{"formula": "Co3Pt8", "sg": "C2/m", "xc": "optB88-vdW", "mean density of states in a window of roughly ±0.4 eV centred on EF [states/eV per atom]": 1.214, "spin polarization near the Fermi level [%]": -33.31, "largest local magnetic moment (spin contribution) [μ_B]": 1.908}
{"formula": "Cd2Y3", "sg": "P4/mmm", "case": "at 6 GPa", "xc": "DFT-LDA", "mean density of states in a window of roughly ±0.2 eV centred on EF [states/eV per atom]": 1.288}